compound & symmetry & case & method & remark & highest stable defect charge state [e] \\
\hline
MgZnO2 & Pmc21 & interstitial Ar, an ordered alloy & r²SCAN with HSE06 band edges & the carriers may be the host's own; a lower state may be missing; the guest may have taken a host atom's site; a further charge may be stable & 2 \\